Computed values

Au$_2$InAsSe$_4$ (I$\bar{4}$) by mBJ → calculated VBM–CBM gap 0.70 eV
C$_2$H$_6$Se$_6$ (P2$_1$/c) by MVS → calculated minimum direct energy gap 0.663 eV
C$_{18}$H$_{10}$Cl$_2$ (P$\bar{1}$) by TASK → calculated VBM–CBM gap 1.52 eV
Sr$_2$TiNbO$_6$ (C2/m) by BLYP → DOS near E$_F$ (about ±0.2 eV) 0.234 states/eV per atom
FeSi-type CrSi, +3% biaxial strain in the (111) plane by BEEF-vdW → ΔE vs. the undeformed cell 25.47 meV/atom, average of the two in-plane principal stresses (tension taken as positive) 10.65 GPa
MnAuF$_6$ (R$\bar{3}$) by DFT-PBEsol → calculated VBM–CBM gap 0.00 eV
Pt$_5$SnSb (P4/mmm), at 6 GPa by BLYP → DOS near E$_F$ (about ±0.2 eV) 0.416 states/eV per atom
Be$_3$CdS$_4$ (P$\bar{4}$3m) by DD-r2SCANH → calculated minimum direct energy gap 4.648 eV